Formula; Space group; System; Method; Remark; Result
CsRbH₄As₂; Pm; -; r2SCAN; without LO-TO splitting; highest optical phonon frequency at Γ 2120 cm⁻¹
Pb₃ZnSTe₃; R3m; -; HLE17; -; calculated bandgap 0.7 eV
ZrSi₂C₃; Imm2; under uniaxial strain of +1.5% in the [010] direction; mBJ; -; calculated bandgap 1.1 eV
Sc₅In; P6̄2m; -; r2SCAN; -; "density of states within about 0.2 eV of the Fermi energy 1.657 states/eV per atom; unscreened plasma energy averaged over polarisation directions 2.401 eV; Drude ħω_p (ab-plane component) 1.956 eV; intraband plasma energy for polarisation parallel to the c axis 3.106 eV; direction-averaged ρλ 17.73 10⁻¹⁶ Ω m²; product of resistivity and electron mean free path in the ab plane 31.85 10⁻¹⁶ Ω m²"
Al₅As₂Sb₃; R3̄m; under biaxial strain of -3% in the (112̄0) plane; HSE06; -; "density of states within about 0.2 eV of the Fermi energy 0.340 states/eV per atom; mean in-plane stress (negative in compression) -4.006 GPa"
MgPb₂Zn₂Se₅; I4̄m2; -; vdW-DF3-opt2; -; CBM effective mass 1.39 m₀
Sc2ZrZn; P4/mmm; -; PBEsol; -; bulk modulus B0 77 GPa
PdNiGa₂; P4/mmm; -; PBEsol; -; θD from elastic constants 289.1 K
Na₂SnGeCl₆; R3; -; HISS; -; calculated bandgap 5.1 eV
CrNbC2; Pmm2; -; PBEsol; -; "density of states within about 0.2 eV of the Fermi energy 0.777 states/eV per atom; average electron speed at the Fermi level 2.675 10⁵ m/s; arithmetic mean of the Voigt and Reuss shear moduli 131.1 GPa; Young's modulus E in the Hill approximation 344.5 GPa; Poisson's ratio (Voigt–Reuss–Hill average) 0.314; longitudinal wave speed cL in a polycrystal 8.190 km s⁻¹"
K₂NaZnF₆; I4/m; -; PBEsol; -; frequency of the lowest Γ-point optical mode (negative values denote imaginary frequencies) 21.86 cm⁻¹
Sr₄PBiO; I4mm; -; PBEsol; without LO-TO splitting; highest optical phonon frequency at Γ 317 cm⁻¹